Simulation summary

At the transition-state theory on RPBE//r2SCAN+rVV10 level, the etch step (*O)GeF3 + HCl(g) → *OH + GeClF3(g) (HCl breaking the last Ge-O back bond; once the site has reacted with 2 HF; Ge in place of the reacting Si atom; the site also has a dative bond to *OH) on single-silanol-terminated (101) surface of α-cristobalite SiO2 with a hydroxyl density of 4.9 nm⁻² (1.63 nm² cell) (remark: r2SCAN+rVV10 missed its lab check on barriers) shows a log10 of the rate of crossing the barrier in s⁻¹ (from the gas at 1 Torr, per free site, 25 °C) of -16.0, a log10 of the rate of crossing the barrier in s⁻¹ (from the gas at 1 Torr, per free site, 250 °C) of -8.1 and a log10 of the rate of crossing the barrier in s⁻¹ (from the gas at 1 Torr, per free site, 600 °C) of -3.7.
According to transition-state theory on r2SCAN+rVV10, the reaction SiH3Cl(g) → SiH3* + Cl* (dissociative adsorption; SiH3 goes to the Ge atom and Cl to the Si atom) at the two atoms of one dimer (bare Si and bare Ge) on otherwise H-terminated Si(001)-(2×1) (2.36 nm² cell) (remark: this method missed its lab check on barriers) has a log10 of the rate of crossing the barrier in s⁻¹ (from the gas at 1 Torr, per free site, 400 °C) of 2.9, a log10 of the rate of crossing the barrier in s⁻¹ (from the gas at 1 Torr, per free site, 600 °C) of 2.7, a log10 of the rate of crossing the barrier in s⁻¹ (from the gas at 1 Torr, per free site, 800 °C) of 2.6, a log10 of the rate of crossing the barrier in s⁻¹ (from the gas at 1 Torr, per free site, 1000 °C) of 2.6, a log10 of the rate constant of crossing the barrier in s⁻¹ (from the adsorbed state, 400 °C) of 10.4 and a log10 of the rate constant of crossing the barrier in s⁻¹ (from the adsorbed state, 600 °C) of 10.7.
At the transition-state theory on HSE06-D3(BJ)//r2SCAN+rVV10 level, the ligand transfer F* + B(CH3)3 → CH3* + BF(CH3)2, which hands CH3 to a top Hf atom (originally bonded to 6 F) on HfF4 (100) surface (1.52 nm² cell) (remark: r2SCAN+rVV10 missed its lab check on barriers; the products lie above the transition state) shows a log10 of the rate of crossing the barrier in s⁻¹ (from the gas at 1 Torr, per free site, 150 °C) of -3.4, a log10 of the rate of crossing the barrier in s⁻¹ (from the gas at 1 Torr, per free site, 250 °C) of -2.9, a log10 of the rate of crossing the barrier in s⁻¹ (from the gas at 1 Torr, per free site, 350 °C) of -2.5, a log10 of the rate constant of crossing the barrier in s⁻¹ (from the adsorbed state, 150 °C) of 4.8, a log10 of the rate constant of crossing the barrier in s⁻¹ (from the adsorbed state, 250 °C) of 5.9 and a log10 of the rate constant of crossing the barrier in s⁻¹ (from the adsorbed state, 350 °C) of 6.7.
According to transition-state theory on r2SCAN+rVV10, the reaction Si2H6(g) → SiH3* + SiH3* (dissociative adsorption) at the two atoms of one dimer (bare Si and bare Si) on otherwise hydrogen-terminated silicon (001)-(2×1) with one carbon atom just below the adsorption site (2.36 nm² cell) (remark: this method missed its lab check on barriers; a lower path may exist) has a log10 of the rate of crossing the barrier in s⁻¹ (from the gas at 1 Torr, per free site, 400 °C) of 1.5, a log10 of the rate of crossing the barrier in s⁻¹ (from the gas at 1 Torr, per free site, 600 °C) of 1.6, a log10 of the rate of crossing the barrier in s⁻¹ (from the gas at 1 Torr, per free site, 800 °C) of 1.8, a log10 of the rate of crossing the barrier in s⁻¹ (from the gas at 1 Torr, per free site, 1000 °C) of 2.0, a log10 of the rate constant of crossing the barrier in s⁻¹ (from the adsorbed state, 400 °C) of 9.1 and a log10 of the rate constant of crossing the barrier in s⁻¹ (from the adsorbed state, 600 °C) of 9.8.
At the transition-state theory on RPBE//r2SCAN+rVV10 level, the reaction SiH4(g) → SiH3* + H* (dissociative adsorption; SiH3 goes to the Ge atom and H to the Ga atom) at the two atoms of one dimer (bare Ge and bare Ga) on clean Ge(001) 2×1 (2.56 nm² cell) (remark: r2SCAN+rVV10 missed its lab check on barriers) shows a log10 of the rate of crossing the barrier in s⁻¹ (from the gas at 1 Torr, per free site, 300 °C) of -5.0, a log10 of the rate of crossing the barrier in s⁻¹ (from the gas at 1 Torr, per free site, 400 °C) of -3.8 and a log10 of the rate of crossing the barrier in s⁻¹ (from the gas at 1 Torr, per free site, 500 °C) of -2.9.
At the transition-state theory on rev-vdW-DF2//r2SCAN+rVV10 level, the etch step (*N)2(*NH)ZrF + H2O(g) → (*N)2ZrF(OH)···*NH2 (H2O adding across the Zr-N back bond (to *NH); Zr in place of the reacting Si atom; the site also has a dative bond to *NH) on β-Si3N4(0001) with 6.0 NH2 and 6.0 NH per nm² (1.50 nm² cell) (remark: r2SCAN+rVV10 missed its lab check on barriers) shows a log10 of the rate of crossing the barrier in s⁻¹ (from the gas at 1 Torr, per free site, 25 °C) of 5.2, a log10 of the rate of crossing the barrier in s⁻¹ (from the gas at 1 Torr, per free site, 250 °C) of 3.5, a log10 of the rate of crossing the barrier in s⁻¹ (from the gas at 1 Torr, per free site, 600 °C) of 2.7, a log10 of the rate constant of crossing the barrier in s⁻¹ (from the adsorbed state, 25 °C) of 7.0, a log10 of the rate constant of crossing the barrier in s⁻¹ (from the adsorbed state, 250 °C) of 9.6 and a log10 of the rate constant of crossing the barrier in s⁻¹ (from the adsorbed state, 600 °C) of 11.0.
At the transition-state theory on RPBE//r2SCAN+rVV10 level, the reaction SiH2Cl2(g) → SiH2Cl* + Cl* (dissociative adsorption; the two halves go to facing atoms of two dimer rows) at whichever two nearby dimer atoms give the lowest path (bare Si and bare Si) on biaxially strained (+3.0%) clean Si(001)-(2×1) (2.51 nm² cell) (remark: r2SCAN+rVV10 missed its lab check on barriers; a bare dimer is flat rather than buckled in some state; a barrierless path may exist; on this stretched face a flat dimer may be lower) shows a log10 of the rate of crossing the barrier in s⁻¹ (from the gas at 1 Torr, per free site, 400 °C) of -2.6, a log10 of the rate of crossing the barrier in s⁻¹ (from the gas at 1 Torr, per free site, 600 °C) of -1.5, a log10 of the rate of crossing the barrier in s⁻¹ (from the gas at 1 Torr, per free site, 800 °C) of -0.9 and a log10 of the rate of crossing the barrier in s⁻¹ (from the gas at 1 Torr, per free site, 1000 °C) of -0.4.
At the transition-state theory on RPBE//r2SCAN+rVV10 level, the etch step (*Ge)3GeH + HCl(g) → (*Ge)3GeCl + H2(g) (HCl replacing H) on Ge(111) surface with each topmost Ge atom bonded to one H atom (1.25 nm² cell) (remark: r2SCAN+rVV10 missed its lab check on barriers) shows a log10 of the rate of crossing the barrier in s⁻¹ (from the gas at 1 Torr, per free site, 25 °C) of -19.3, a log10 of the rate of crossing the barrier in s⁻¹ (from the gas at 1 Torr, per free site, 250 °C) of -9.3 and a log10 of the rate of crossing the barrier in s⁻¹ (from the gas at 1 Torr, per free site, 600 °C) of -3.9.
At the transition-state theory on ωB97M-V//r2SCAN+rVV10 level, the etch step CH3F(g) → CH3 (on 1 O) + F (on 2 Sr) (CH3F breaking its C-F bond) on clean SrO-terminated (001) surface of tetragonal SrTiO3 (1.21 nm² cell) (remark: not checked against measurements) shows a log10 of the rate of crossing the barrier in s⁻¹ (from the gas at 1 Torr, per free site, 25 °C) of -27.4, a log10 of the rate of crossing the barrier in s⁻¹ (from the gas at 1 Torr, per free site, 250 °C) of -14.6, a log10 of the rate of crossing the barrier in s⁻¹ (from the gas at 1 Torr, per free site, 600 °C) of -7.6, a log10 of the rate constant of crossing the barrier in s⁻¹ (from the adsorbed state, 25 °C) of -23.8, a log10 of the rate constant of crossing the barrier in s⁻¹ (from the adsorbed state, 250 °C) of -8.4 and a log10 of the rate constant of crossing the barrier in s⁻¹ (from the adsorbed state, 600 °C) of -0.1.
According to transition-state theory on ωB97M-V//r2SCAN+rVV10, the reaction In(CH3)3(g) + H* → In(CH3)2* + CH4(g) (exchange with a surface group; the molecule's C atom bonds to the surface group's H atom, and the rest of the molecule stays on the surface) at a surface N atom on H-terminated AlN(000-1) (H on three top atoms in four, 1.00 nm² cell) (remark: not checked against measurements) has a log10 of the rate of crossing the barrier in s⁻¹ (from the gas at 1 Torr, per free site, 1100 °C) of 1.3, a log10 of the rate of crossing the barrier in s⁻¹ (from the gas at 1 Torr, per free site, 1350 °C) of 1.3, a log10 of the rate of crossing the barrier in s⁻¹ (from the gas at 1 Torr, per free site, 1600 °C) of 1.2, a log10 of the rate constant of crossing the barrier in s⁻¹ (from the adsorbed state, 1100 °C) of 8.5, a log10 of the rate constant of crossing the barrier in s⁻¹ (from the adsorbed state, 1350 °C) of 9.4 and a log10 of the rate constant of crossing the barrier in s⁻¹ (from the adsorbed state, 1600 °C) of 10.0.
At the transition-state theory on RPBE//r2SCAN+rVV10 level, the etch step *ZnF + HF(g) → *ZnF-F + H (on 1 O) (HF splitting its H-F bond) on fluorinated wurtzite ZnO(0001), with 5.6 bridging F per nm² (at a site with one O that starts bonded to Zn at 1.93, Zn at 1.93, Zn at 1.93 and Zn at 1.98 Å, 1.08 nm² cell) (remark: not checked against measurements; a barrierless path may exist; the polar slab has an unscreened field) shows a log10 of the rate of crossing the barrier in s⁻¹ (from the gas at 1 Torr, per free site, 250 °C) of -4.9, a log10 of the rate of crossing the barrier in s⁻¹ (from the gas at 1 Torr, per free site, 600 °C) of -1.8, a log10 of the rate constant of crossing the barrier in s⁻¹ (from the adsorbed state, 25 °C) of -10.2, a log10 of the rate constant of crossing the barrier in s⁻¹ (from the adsorbed state, 250 °C) of -0.2 and a log10 of the rate constant of crossing the barrier in s⁻¹ (from the adsorbed state, 600 °C) of 5.2.
At the transition-state theory on RPBE//r2SCAN+rVV10 level, the etch step SF6(g) → 2 F (each on 1 Si) + SF4 (on 1 Ni), where the SF4 is held only through its F, with no bond from its S to the surface (SF6 breaking its S-F bond) on clean Pnma-NiSi(010) (shortest cell edge along b) (1.13 nm² cell) (remark: not checked against measurements; a structure isn't fully relaxed; the surface is metastable, as it has a lower form) shows a log10 of the rate of crossing the barrier in s⁻¹ (from the gas at 1 Torr, per free site, 25 °C) of -3.3, a log10 of the rate of crossing the barrier in s⁻¹ (from the gas at 1 Torr, per free site, 250 °C) of -0.2 and a log10 of the rate of crossing the barrier in s⁻¹ (from the gas at 1 Torr, per free site, 600 °C) of 1.7.
According to transition-state theory on r2SCAN+rVV10, the reaction GeH4(g) → GeH3* + H* (dissociative adsorption; GeH3 goes to the P atom and H to the Ge atom) at the two atoms of one dimer (bare Ge and bare P) on clean Ge(001) 2×1 (2.56 nm² cell) (remark: this method missed its lab check on barriers) has a log10 of the rate of crossing the barrier in s⁻¹ (from the gas at 1 Torr, per free site, 300 °C) of 0.6, a log10 of the rate of crossing the barrier in s⁻¹ (from the gas at 1 Torr, per free site, 400 °C) of 0.9, a log10 of the rate of crossing the barrier in s⁻¹ (from the gas at 1 Torr, per free site, 500 °C) of 1.2, a log10 of the rate constant of crossing the barrier in s⁻¹ (from the adsorbed state, 300 °C) of 7.8, a log10 of the rate constant of crossing the barrier in s⁻¹ (from the adsorbed state, 400 °C) of 8.4 and a log10 of the rate constant of crossing the barrier in s⁻¹ (from the adsorbed state, 500 °C) of 8.9.